Calculations on the reaction CH3CHOH* → CH2CHOH* + H* on Ni(111) with RPBE//rev-vdW-DF2 (remark: not checked against measurements) yield an energy of reaction with all species adsorbed separately of -0.07 eV.
With DFT (PBEsol), we obtain for polar orthorhombic Hf0.5Zr0.5O2 (No. 29) with 3.12% of the anions replaced by N and 1.56% of the O sites vacant to balance charge ((001) film, 0% biaxial strain, Hf16Zr16O61N2 SQS cell, single domain, axis 1 = long axis, axis 3 ∥ P (fluorite reference)) (remark: not checked against measurements) an e33 of -1.10 C/m2, an e31 of -1.26 C/m2, an e32 of -1.38 C/m2, an e15 of -0.18 C/m2 and an e24 of 0.69 C/m2.
With r²SCAN+rVV10//rev-vdW-DF2, we obtain for the reaction Mo(C6H6)2* + O* → Mo(C6H6)* + cyclo[CH(O)CHCHCHCHCH]* on Mo(321) (remark: the same calculation in rev-vdW-DF2 missed its lab check; a much lower path may exist; only an estimate, as no saddle converged) an activation barrier with respect to the separately adsorbed reactants of 2.18 eV.
With r2SCAN meta-GGA, we obtain for a Ga atom (bonded to 4 O; 3.99 Å from the defect) at an O vacancy holding one H (charge +1; as H on metal; the missing O was bonded to 1 In, 1 Ga and 1 Zn; nearest metals Ga at 1.8 Å, Zn at 2.1 Å, In at 2.4 Å, Zn at 3.0 Å and Ga at 3.5 Å) in InGaZnO4 in the amorphous state (remark: not checked against measurements; a learned potential made the glass; includes a lasting rearrangement of the glass; without the cell's charged background, about 0.2 eV higher per unit of positive charge; with the core hole its sign may differ) a Ga 1s BE shift (initial state only) vs. mean Ga BE of the defect-free film of -0.38 eV and an initial-state Ga 1s core-level shift (CLS) from the same atom's binding energy in the pristine structure of -0.12 eV.
Calculations on the gas-phase dissociation LaCl3(OH2) → LaCl3 + H2O with CCSD(T)//ωB97X-D3(BJ) (remark: not checked against measurements) yield a bond dissociation energy D_0 of 1.00 eV.
Calculations on As replacing O (As_O) in β-gallium oxide (C2/m, No. 12) (charge 0, spin 1/2, on the O site with 3 Ga at a mean 1.91 Å, about Cs symmetry, nucleus: O with 3 Ga at 1.86 to 1.95 Å, 2.81 Å from the atom with the most spin, mean of 2 alike) with DD-PBE0 on HSE06 geometries (remark: this charge is never the stable one) yield a ¹⁷O isotropic hyperfine coupling constant of -42.9 MHz, an anisotropic part b of the ¹⁷O hyperfine interaction (A∥ = a_iso + 2b) of -9.57 MHz, a ¹⁷O quadrupole coupling constant of 5.37 MHz and a ∫(ρ↑ − ρ↓) dV over the atom's Voronoi cell of 0.064 electrons.
With PBEsol ΔSCF on r²SCAN+rVV10 geometries, we obtain for a surface N atom (bonded to 2 H and Al, and to Hf of the adsorbate; donating 2 H bonds to N; 0.1 Å below the adsorbate-free surface's top heavy atom; one of 3 alike) beside intact adsorbed HfCl4 on NH2-terminated AlN(0001) with NH3 replacing NH2 on one in four of the top Al atoms (surface coverage 1.00 nm⁻²) (remark: its lab check passed, but had no case like this; the slab has an unscreened polarization field; the slab's own field lowers the top's lines by roughly 0.55 eV against the substrate's) a N 1s core ionization energy (relative to the vacuum level of the surface with no adsorbate, calibrated using one experimental peak) of 401.83 eV and a N 1s CLS relative to the substrate component of 0.99 eV.
Calculations on gaseous Li(Me-amd) (name: (N,N'-dimethylacetamidinato)lithium) with r²SCAN-D4//ωB97X-D3(BJ) (remark: not checked against measurements) yield an ionisation energy (vertical) of 6.59 eV and an adiabatic IE of 6.35 eV.